DFT results

1. ordered Cd0.5Zn0.5S (P3m1, #156), +2% (0001) biaxial strain: PET-MAD-S 1.6 (machine-learned potential) energy relative to the unstrained cell 5.733 meV/atom, mean in-plane stress, positive in tension 2.020 GPa
2. lithium tetrachloroaluminate (LiAlCl4) (P-4m2, #115): PBE+D3(BJ) formation energy -1.4 eV/atom
3. CdZn3O4 (Pm), -3% biaxial strain in the (001) plane: BLYP volume 13 Å³/atom
4. ilmenite TiFeO3 (R-3), +2.4% biaxial strain in the (0001) plane: PBE density of states within about 0.2 eV of the Fermi level 0.427 states/eV per atom, spin polarisation near the Fermi level -100 %, largest spin moment on one atom 3.599 μB, energy relative to the unstrained cell 11.96 meV/atom, mean in-plane stress, positive in tension 7.726 GPa [expt.: unstrained TiFeO3 (R-3): ordered moment = 4 μB (for Fe, approximate, neutron diffraction)]